Calculated properties

wurtzite aluminium nitride [No. 186], sulfur–beryllium defect pair (S_{N}–Be_{Al}), charge +1, spin 1/2, about Cs symmetry, nucleus: Al with 4 N at 1.89 to 1.90 Å, 2.85 Å from the atom with the most spin by PBEsol on HSE06 geometries → ²⁷Al quadrupolar coupling constant 1.47 MHz, net unpaired spin inside the atomic Voronoi polyhedron -0.002 electrons
sapphire (aluminium oxide), zinc–gallium defect pair (Zn_{Al}–Ga_{Al}), charge +1, spin 1, about C1 symmetry, nucleus: Al with 6 O at 1.83 to 1.99 Å, 1.89 Å from the atom with the most spin by r2SCAN on HSE06 geometries (remark: HSE06, which gave the structure, may spread the hole too far) → ²⁷Al quadrupolar coupling constant -2.28 MHz, net unpaired spin inside the atomic Voronoi polyhedron -0.005 electrons